At the ωB97M-V/SMD//B3LYP-D4 with no outer waters level, the complexation reaction [Ce(H2O)8]³⁺ + C2O4²⁻ = [Ce(C2O4)(H2O)6]⁺ + 2 H2O in water (ligand, in any protonation state: oxalate) (remark: this method missed its lab check; the method's mean absolute error on like measurements is 8.1 log units) shows a log10 of the binding constant at 25 °C of 14.3 and a standard Gibbs energy of reaction at 25 °C of -81.6 kJ/mol.
At the B2GP-PLYP-D3(BJ)//ωB97X-D3(BJ) level, the gas-phase dissociative ionization e⁻ + MoCpF2 → MoCpF + F⁺ + 2 e⁻ (remark: not checked against measurements; a ground state's spin is unsure) shows a thermochemical threshold energy at 0 K of 22.06 eV.
At the r2SCAN+rVV10 level, a shorted capacitor of wurtzite Al0.75Y0.25N (0001) between Ta-ended TaN(111) electrodes (8 cation planes thick, ordered alloy with zigzag chains of the rarer cation, rock-salt TaN strained to fit the film, abrupt single-domain model, planes counted from the interface that the polarization points away from) (remark: not checked against measurements; the electrode is strained by up to 7.8%; an electrode reconstructed) shows a mean cation Bader charge in cation plane 1 of 2.27 e, a mean cation Bader charge in cation plane 2 of 2.28 e, a mean cation Bader charge in cation plane 3 of 2.28 e, a mean cation Bader charge in cation plane 4 of 2.28 e, a mean cation Bader charge in cation plane 5 of 2.28 e and a mean cation Bader charge in cation plane 6 of 2.28 e.
According to rev-vdW-DF2, S_Ni in FM Ni(111) (site depth 4.0 Å) (remark: this method missed its lab check on pure metals) has a substitution energy (S taken from gaseous H2S minus H2, Ni returned to ferromagnetic solid Ni) of 0.29 eV.